First-principles data

Li2InAsS4 [Imma, No. 74]
functional: r2SCAN meta-GGA
electron effective mass m_n* (density of states): 0.54 m_e
conduction band effective density of states N_c at room temperature: 1e+19 per cm³
energy difference between the first and second conduction bands: 0.41 eV
effective hole mass: 0.67 m_e
valence band DOS mass: 2.3 m_e
valence-band effective DOS at room temperature: 9e+19 per cm³

ordered Ba0.5Sr0.5As [P-62m, No. 189]
functional: r²SCAN+rVV10
bulk elastic modulus: 40 GPa

BaIn4Te7 [Pmn21]
functional: HSE06 hybrid DFT
calculated E_g (direct): 1.59 eV
calculated band gap in the presence of spin-orbit coupling: 1.37 eV
calculated smallest direct gap including spin–orbit coupling (SOC): 1.37 eV

Cs3NaIrO4 [C2/c]
functional: r2SCAN meta-GGA
average QTAIM atomic volume of Cs: 35.6 Å3
average QTAIM atomic volume of Na: 9.1 Å3
average QTAIM atomic volume of Ir: 21.6 Å3
average QTAIM atomic volume of O: 16.8 Å3

C14H26CdN2O12 [P-1]
functional: r²SCAN+rVV10
stiffness coefficient c11: 21.8 GPa
stiffness coefficient c12: 8.6 GPa
stiffness coefficient c13: 12.8 GPa
stiffness coefficient c22: 29.9 GPa
stiffness coefficient c23: 24.4 GPa
stiffness coefficient c33: 57.6 GPa

NbPS [Immm]
functional: r2SCAN meta-GGA
spectral position of the reflectivity minimum: 690 nm
R_min at the reflectivity dip: 40 %

Y2MgZn16 [R3m, No. 160]
functional: r2SCAN meta-GGA
stiffness coefficient c11: 175 GPa
stiffness coefficient c12: 52.3 GPa
stiffness coefficient c13: 46.0 GPa
stiffness coefficient c33: 179 GPa
stiffness coefficient c44: 55.7 GPa
stiffness coefficient c14: -5.3 GPa

Ca4Cd3In [I4/mmm, No. 139]
functional: r2SCAN meta-GGA
N_3d(E_F) of Ca in states/(eV·Ca atom): 0.49
N_4d(E_F) of Cd in states/(eV·Cd atom): 0.007
N_5s(E_F) of In in states/(eV·In atom): 0.022
N_5p(E_F) of In in states/(eV·In atom): 0.74

MgPtTaO6 [P42nm]
functional: r2SCAN meta-GGA
average QTAIM atomic volume of Mg: 4.6 Å3
average QTAIM atomic volume of Pt: 11.7 Å3
average QTAIM atomic volume of Ta: 9.1 Å3
average QTAIM atomic volume of O: 12.5 Å3

TiNbPtAl [Pmmm]
functional: r2SCAN meta-GGA
average QTAIM atomic volume of Ti: 10.3 Å3
average QTAIM atomic volume of Nb: 16.7 Å3
average QTAIM atomic volume of Pt: 25.8 Å3
average QTAIM atomic volume of Al: 10.7 Å3

SrCoF6 [R-3, No. 148]
functional: r²SCAN+U
average Sr Bader charge: 1.78 e
average Co Bader charge: 2.01 e
average F Bader charge: -0.63 e

ZrI4 [C2/c]
functional: r²SCAN+rVV10
average Zr Bader charge: 2.00 e
average I Bader charge: -0.50 e

Sc6As2PTe3 [C2/m, No. 12]
functional: r2SCAN meta-GGA
calculated band gap: 0.0 eV

Sr2CeThAs4 [P2/m, No. 10]
functional: r²SCAN+rVV10
rigidity modulus: 39.3 GPa
Young's modulus: 97.8 GPa
Poisson's ratio ν: 0.24
density ρ: 6.09 g/cm3
bulk modulus: 63.4 GPa
A^U: 0.69

LaCuZn [Pnma, No. 62]
functional: r2SCAN meta-GGA
absorptive part of the interband relative permittivity at 0.5 eV: 118
absorptive part of the interband relative permittivity at 0.75 eV: 73
absorptive part of the interband relative permittivity at 1 eV: 49
absorptive part of the interband relative permittivity at 1.25 eV: 30
absorptive part of the interband relative permittivity at 1.5 eV: 21
absorptive part of the interband relative permittivity at 2 eV: 16

V3C2 [Cmcm]
functional: r2SCAN meta-GGA
ħω_p (intraband, unscreened): 3.82 eV
minimum unscreened plasma energy over polarizations: 3.37 eV
energy of the lowest plasmon mode: 11.31 eV
solar absorptance at zero transmittance: 41 %
visible light transmittance of a 10 nm film: 19 %
hyperbolic bandwidth: 0.00 eV

LaGa4 [I4/mmm]
functional: r2SCAN meta-GGA
bulk elastic modulus: 73 GPa

Rb3TlI4 [I4/mmm, No. 139]
functional: r²SCAN+rVV10 shifted to the HSE06 gap
photon energy hν at the 1 per micron onset of direct absorption: 3.83 eV
calculated absorption onset relative to the band gap: 0.02 eV
photon energy hν at the 10 per micron onset of direct absorption: 4.05 eV
absorption coefficient at 589 nm from direct transitions: 0.00 per μm
theoretical maximum power conversion efficiency of a 0.5 μm thick solar cell from direct absorption: 0.2 %

BaLa2IrO6(O2) [P2/m, No. 10]
functional: r2SCAN meta-GGA
bulk elastic modulus: 120 GPa

monoclinic metaboric acid (HBO2)
functional: r²SCAN+rVV10
effective mass of holes at an angle of 7° to [10−1]: 10 m_e
hole effective mass along b: 16 m_e
effective mass of holes at an angle of 6° to [101]: 18 m_e

Pd8BiSb2 [P-1, No. 2]
functional: r2SCAN meta-GGA
rigidity modulus: 31.9 GPa
Young's modulus: 89.0 GPa
Poisson's ratio ν: 0.40
density ρ: 11.3 g/cm3
bulk modulus: 141 GPa
A^U: 0.58

KLiBeO2 [C2/c]
functional: r2SCAN meta-GGA
enthalpy of formation: -2.2 eV atom⁻¹

SrMgPaN3 [P21/m, No. 11]
functional: r2SCAN meta-GGA
main component V_zz of the EFG tensor at Sr: -9.00 ×10²¹ V/m²
EFG asymmetry (Sr): 0.15
Sr quadrupolar coupling constant C_Q (absolute value): 66.4 MHz
frequency of the uppermost Sr NQR line: 11.0 MHz
main component V_zz of the EFG tensor at Mg: -3.69 ×10²¹ V/m²
EFG asymmetry (Mg): 0.52

SrCaHfTiO6 [F-43m]
functional: r2SCAN meta-GGA
number of electrons in occupied 5d states per Hf atom: 1.8
normalized first moment of the occupied Hf 5d projected density of states about the VBM: -3.29 eV
number of electrons in occupied 3d states per Ti atom: 2.0
normalized first moment of the occupied Ti 3d projected density of states about the VBM: -3.36 eV
number of electrons in occupied 2p states per O atom: 5.1
normalized first moment of the occupied O 2p projected density of states about the VBM: -2.18 eV

Ba2MnSi2O7 [C2/c]
functional: r²SCAN+U
spacing between the uppermost valence band and the next one of like spin: 0.17 eV

VFeCoIr [Pmmm, No. 47]
functional: r2SCAN meta-GGA
absolute local spin moment on V including SOC: 1.39 μ_B
absolute local spin moment on Fe including SOC: 2.74 μ_B
absolute local spin moment on Co including SOC: 1.51 μ_B
absolute local spin moment on Ir including SOC: 0.27 μ_B
total spin magnetic moment with spin-orbit coupling: 2.73 μB per formula unit

Bi3SCl7 [P3m1, No. 156]
functional: r²SCAN+rVV10
average Bi Bader charge: 1.65 e
average S Bader charge: -0.81 e
average Cl Bader charge: -0.59 e

C10H10Cl6OZr [P-1, No. 2]
functional: r²SCAN+rVV10
main component V_zz of the EFG tensor at Zr: -7.40 ×10²¹ V/m²
EFG asymmetry (Zr): 0.49
Zr quadrupolar coupling constant C_Q (absolute value): 31.5 MHz
frequency of the uppermost Zr NQR line: 9.05 MHz
main component V_zz of the EFG tensor at O: -13.3 ×10²¹ V/m²
EFG asymmetry (O): 0.60

Ba3TeS2 [P-3m1, No. 164]
functional: GW (G0W0 from r²SCAN)
calculated E_g (direct): 3.37 eV
Z_VBM: 0.78
QP weight at the CBM: 0.81
calculated band gap in the presence of spin-orbit coupling: 2.79 eV
calculated smallest direct gap including spin–orbit coupling (SOC): 3.27 eV

Y6CSe3S2 [C2/m, No. 12]
functional: r2SCAN meta-GGA
σ_abs/V for a small spherical nanoparticle in water at λ = 400–700 nm: 26 μm²/μm³
σ_abs/V for a small spherical nanoparticle in water at λ = 700–1350 nm: 13 μm²/μm³

Na2Cu2USe4 [C2/m, No. 12]
functional: r2SCAN meta-GGA
enthalpy of formation: -1.1 eV atom⁻¹

BaSm2ZnO5 [Pnma, No. 62]
functional: r2SCAN meta-GGA
E(VB) − E(VB−1): 0.00 eV